Calculated properties

[PBE] Ga2AlAs3 (Imm2): hole mass (harmonic mean over directions) = 0.107 m_e
[PBEsol] MgZnW2O8 (P2), -2.4% uniaxial strain along [001]: hole mass (harmonic mean over directions) = 2.401 m_e, energy relative to the unstrained cell = 4.374 meV/atom, uniaxial stress, positive in tension = -5.119 GPa
[PBE] CaZnO₂ (P4̄m2) (remark: doubtful): hole mass (harmonic mean over directions) = 2.801 m_e
[r2SCAN] Mg₃ZnCd₂S₃Se₃ (Cm), -1.5% uniaxial strain along [010]: hole mass (harmonic mean over directions) = 0.462 m_e, energy relative to the unstrained cell = 1.058 meV/atom, uniaxial stress, positive in tension = -0.869 GPa
[PBE] Zn₂InAl₃O₈ (Cm), -4.5% biaxial strain in the (010) plane, other dimensions held (remark: doubtful): hole mass (harmonic mean over directions) = 1.903 m_e
[rSCAN] Ti2N2O (Cmc21), -3% biaxial strain in the (100) plane: hole mass (harmonic mean over directions) = 2.273 m_e, energy relative to the unstrained cell = 9.472 meV/atom, mean in-plane stress, positive in tension = -2.901 GPa
[PBE] ScAlSi₂O₇ (C2): hole mass (harmonic mean over directions) = 2.541 m_e
[LDA] In2SeS (Pmn21): hole mass (harmonic mean over directions) = 0.588 m_e
[PBE+D3(BJ)] AsSbSeTe₂ (R3m) (remark: doubtful: the gap is so narrow that the bands may be inverted): hole mass (harmonic mean over directions) = 0.110 m_e
[GLLB-SC] Tl2CdTiTe4 (I-42m): hole mass (harmonic mean over directions) = 0.762 m_e
[mBJ] TiGe3O8 (C2/m): hole mass (harmonic mean over directions) = 1.661 m_e
[GLLB-SC] β-quartz silicon dioxide, -1% biaxial strain in the (0001) plane (remark: doubtful): hole mass (harmonic mean over directions) = 3.108 m_e
[PBEsol] Sr₂BN₂Br (R3̄m), -3% biaxial strain in the (0001) plane (remark: doubtful): hole mass (harmonic mean over directions) = 2.983 m_e
[PBEsol] LiPSe2 (Cc), +2.4% biaxial strain in the (100) plane: hole mass (harmonic mean over directions) = 0.427 m_e, energy relative to the unstrained cell = 5.094 meV/atom, mean in-plane stress, positive in tension = 1.538 GPa
[PBE+D3(BJ)] ordered SnS₀.₅Se₁.₅ (P2/m), +1.2% biaxial strain in the (001) plane: hole mass (harmonic mean over directions) = 0.557 m_e, energy relative to the unstrained cell = 2.569 meV/atom, mean in-plane stress, positive in tension = 1.354 GPa
[r2SCAN] tetragonal chalcocite (cuprous sulfide): hole mass (harmonic mean over directions) = 1.014 m_e [expt.: Cu2S (phase not stated): hole mass 0.7 m_e (300 K)]
[PBE] Y₉Sc₂InN₁₂ (C2/m): hole mass (harmonic mean over directions) = 0.438 m_e
[PBE] Ca₂ZrTiO₆ (Amm2), on the lattice of Sr2ZrTiO6 (remark: doubtful): hole mass (harmonic mean over directions) = 1.665 m_e
[PBEsol] wurtzite gallium(III) phosphide (P6₃mc), +1.5% uniaxial strain along [1-100], other dimensions held: hole mass (harmonic mean over directions) = 0.255 m_e, energy relative to the unstrained cell = 2.026 meV/atom, uniaxial stress, positive in tension = 2.353 GPa [expt.: unstrained GaP (zincblende, F-43m): hole mass 0.5 m_e (300 K)]
[LDA] ordered Sc₀.₅In₀.₅N (R3̄m): hole mass (harmonic mean over directions) = 0.395 m_e
[PBE] aluminum nitride (AlN), +3% uniaxial strain along [11-20], other dimensions held: hole mass (harmonic mean over directions) = 0.642 m_e
[vdW-DF-cx] BST50 (BaSrTi₂O₆) (Pmm2), +0.75% uniaxial strain along [100] (remark: doubtful): hole mass (harmonic mean over directions) = 1.148 m_e
[r2SCAN+D3(BJ)] gamma-silicon nitride: hole mass (harmonic mean over directions) = 0.751 m_e
[r2SCAN+D4] rock-salt calcium sulphide (Fm3̄m), at 0.5 GPa: hole mass (harmonic mean over directions) = 0.517 m_e
[PBEsol] ordered Li₀.₈Na₀.₂F (I4/mmm), +2.25% shear strain between [001] and [100] (remark: doubtful): hole mass (harmonic mean over directions) = 2.226 m_e
[r2SCAN] Ga₄Al₄P₃As₅ (Pm): hole mass (harmonic mean over directions) = 0.276 m_e
[r2SCAN] ordered PbSe₀.₅Te₀.₅ (Pm), +3% biaxial strain in the (010) plane, other dimensions held: hole mass (harmonic mean over directions) = 0.227 m_e, mean in-plane stress, positive in tension = 1.934 GPa
[PBEsol] monoclinic InGaO₃ (C2/m), +1.6% biaxial strain in the (001) plane, other dimensions held (remark: doubtful): hole mass (harmonic mean over directions) = 3.617 m_e
[r2SCAN] MgCdZn₂Te₄ (P4̄m2): hole mass (harmonic mean over directions) = 0.281 m_e
[PBEsol] YSc₄InN₆ (Cm), -4.5% uniaxial strain along [010]: hole mass (harmonic mean over directions) = 0.603 m_e, energy relative to the unstrained cell = 27.85 meV/atom, uniaxial stress, positive in tension = -17.25 GPa
[GLLB-SC] 3C-silicon carbide: hole mass (harmonic mean over directions) = 0.482 m_e [expt.: hole mass 0.45 m_e (3C)]
[revTPSS] SnWO5 (Pmc21) (remark: doubtful): hole mass (harmonic mean over directions) = 5.108 m_e